Crystal, Space group, Case, Functional, Remark, Isotropic ¹⁷O hyperfine coupling a [MHz], Axial ¹⁷O hyperfine coupling b (A∥ = a + 2b) [MHz], Quadrupole coupling eQVzz/h of ¹⁷O [MHz], Net spin on the atom (in its Voronoi cell) [electrons]
α-Al2O3, R-3c, "F–F defect pair (F_O–F_O), charge +1, spin 1/2, about C2 symmetry, nucleus: O with 4 Al at 1.80 to 1.99 Å, 1.8 Å from the atom with the most spin, mean of 2 alike, the lower in isotropic coupling's size of 2 such", PBEsol on HSE06 geometries, this charge is never the stable one, -12.5, -0.90, 2.05, 0.005
monoclinic ZrO2, P21/c, "substitutional Pd impurity at the Zr site, charge +2, spin 1, about C1 symmetry, nucleus: O with 1 Pd at 2.10 Å and 3 Zr at 2.20 to 2.53 Å, 3.13 Å from the atom with the most spin", PBEsol on HSE06 geometries, "a lower, rearranged state exists", -3.98, -5.11, -5.13, 0.069
monoclinic HfO2, -, "Sc–Zr defect pair (Sc_Hf–Zr_Hf), charge +1, spin 1, about C1 symmetry, nucleus: O with 2 Hf at 2.16 to 2.26 Å and 1 Sc at 2.19 Å, 2.73 Å from the atom with the most spin", PBEsol on HSE06 geometries, -, -14.0, -31.3, -6.50, 0.581
ordered Hf0.5Zr0.5O2, Pc, "La–Ta defect pair (La_Zr–Ta_Hf), polar orthorhombic phase, Hf and Zr in alternate (001) planes, charge +1, spin 1/2, about C1 symmetry, nucleus: O with 1 O at 2.07 Å, 2 Hf at 2.20 to 2.33 Å and 2 Zr at 2.22 to 2.27 Å, 2.07 Å from the atom with the most spin", PBEsol on HSE06 geometries, "a lower, rearranged state exists", -48.4, -56.5, -5.26, 0.358